Calculated properties

IrSb3Se3S5 (Cm, No. 8) was studied in r²SCAN+rVV10, where its density of states N(E) averaged over approximately EF ± 0.4 eV equals 0.392 states/eV per atom.

Cu5Ni (Cmmm, No. 65) (P = 5 GPa) was studied in EAM (force field), where its modulus of rigidity (Hill average) equals 75.73 GPa, its isotropic Young's modulus in the Voigt–Reuss–Hill (VRH) scheme equals 193.5 GPa, its VRH Poisson's ratio equals 0.278, its polycrystalline longitudinal sound velocity equals 5.160 km/s, its transverse sound velocity vt of the polycrystalline aggregate equals 2.863 km/s and its θD from elastic constants equals 423.4 K.

Within vdW-DF-C09, Ga2InPdLa (Imm2, No. 44) ((100) biaxial strain, ε = +4.5%) is found to have a density of states N(E) averaged over approximately EF ± 0.2 eV of 0.591 states/eV per atom.

Within SCAN, Si2CO6 (C222, No. 21) is found to have a calculated Eg of 6.6 eV.

Y3PS2 (C2/m) (Immm order) was studied in vdW-DF2, where its calculated Eg equals 0.0 eV.

CoMn3V2Si2 (R3m, No. 160) was studied in r2SCAN (remark: doubtful: the average over energy may be far from the value at the Fermi level itself, and can even change the other way), where its density of states N(E) averaged over approximately EF ± 0.2 eV equals 0.162 states/eV per atom.

Ge3SiC2 (Cm, No. 8) (P = 5 GPa) was studied in GFN1-xTB (tight binding), where its density of states N(E) averaged over approximately EF ± 0.2 eV equals 0.063 states/eV per atom.

Within r2SCAN, IrSi2 (Fm-3m) is found to have a calculated Eg of 0.0 eV.

HfSc2Ba3O9 (P-3m1, No. 164) was studied in WC, where its density of states N(E) averaged over approximately EF ± 0.4 eV equals 0.800 states/eV per atom.

Within r2SCAN, Pd2Lu2Li2SiGe (R3m, No. 160) is found to have a single-crystal elastic constant C13 of 59.60 GPa, a single-crystal elastic constant C33 of 196.1 GPa, a single-crystal elastic constant C44 of 40.20 GPa, a VRH Poisson's ratio of 0.306, a polycrystalline longitudinal sound velocity of 4.370 km/s and a transverse sound velocity vt of the polycrystalline aggregate of 2.309 km/s.

La2RbTlO4 (P-6m2, No. 187) (lattice fixed to that of CsRbLa2O4) was studied in PBEsol, where its single-crystal elastic constant C33 equals 86.47 GPa, its single-crystal elastic constant C44 equals 9.25 GPa, its VRH Poisson's ratio equals 0.338, its polycrystalline longitudinal sound velocity equals 3.671 km/s, its transverse sound velocity vt of the polycrystalline aggregate equals 1.817 km/s and its θD from elastic constants equals 224.2 K.

Within rev-vdW-DF2, Pt3Ti2S3Se7 (P3m1, No. 156) (P = 4 GPa) is found to have a density of states N(E) averaged over approximately EF ± 0.4 eV of 0.341 states/eV per atom.

Cr2MoS2Se4 (P3m1) was studied in HSE06 (remark: doubtful: it includes the strain energy of another functional's geometry), where its formation enthalpy equals -0.4 eV per atom.

Zn3Hg3Se4Te2 (P3m1, No. 156) ((0001) biaxial strain, ε = +1%) was studied in B3LYP (remark: doubtful: the k-mesh, or the interpolation on it, may be too coarse), where its calculated Eg equals 0.4 eV.

Within r2SCAN, Ag4Cu (Immm, No. 71) is found to have a θD from elastic constants of 207.0 K.

Within r2SCAN, W2ZnLa2Sr2O12 (R-3, No. 148) (remark: doubtful) is found to have a harmonic mean of the directional hole effective masses of 1.706 m_e.

TiLi4S4 (I-42m, No. 121) was studied in PET-OMAD-S (machine-learned potential), where its bulk modulus K equals 26 GPa.

Within MACE-MPA-0 (machine-learned potential), Mn3FePdNi3 (P4mm) (remark: doubtful: it relaxed to a cell whose proportions differ from the given one's by over 8%) is found to have a single-crystal elastic constant C44 of 109.3 GPa, a VRH Poisson's ratio of 0.353, a polycrystalline longitudinal sound velocity of 5.292 km/s, a transverse sound velocity vt of the polycrystalline aggregate of 2.519 km/s and a θD from elastic constants of 358.1 K.

Al4Au3Ba2As (P-4m2, No. 115) was studied in vdW-DF-cx, where its mean atomic volume equals 22 Å^3/atom.

Within r2SCAN, Cd3PtGa3Ge2 (P-62m) (at 3 GPa) (remark: doubtful) is found to have a density of states N(E) averaged over approximately EF ± 0.2 eV of 0.357 states/eV per atom.

Within rVV10, C22H14N2 (P21/c, No. 14) (P = 6 GPa) (remark: without LO-TO splitting) is found to have a top zone-centre optical mode of 3426 cm^-1.

Within PET-OMat-S (machine-learned potential), Ru3CrV4 (P4/mmm, No. 123) (remark: without LO-TO splitting) is found to have a top zone-centre optical mode of 317 cm^-1.

Zr2Sn2FeCo (P4212) was studied in r2SCAN (remark: doubtful), where its mean atomic volume equals 18 Å^3/atom.

Sn2Cd2Ag4SOTe6 (Cm, No. 8) was studied in PBEsol, where its formation enthalpy equals -0.2 eV per atom.